DFT results

formula; symmetry; system; method; result
MgHg2S3; Immm; cell parameters taken from MgCd2S3; DFT (r2SCAN); N(E) within ~0.2 eV of EF 0.230 states/eV per atom
MoAlO4; Cmmm; -; MGGAC; N(E) within ~0.2 eV of EF 0.170 states/eV per atom
CaLaInSn; F-43m; -; DFT (LDA); "N(E) within ~0.2 eV of EF 0.655 states/eV per atom; mean magnitude of the group velocity on the Fermi surface 5.914 10⁵ m/s"
Sr2AgCu; R3m; -; DFT (r2SCAN); "N(E) within ~0.2 eV of EF 0.567 states/eV per atom; Drude plasma energy ħω_p averaged over directions 4.080 eV; in-plane Drude plasma frequency 4.133 eV; direction-averaged resistivity scaling figure of merit (ρ0λ) 19.37 10⁻¹⁶ Ω m²; in-plane ρ0 × λ (⊥ c) 18.64 10⁻¹⁶ Ω m²"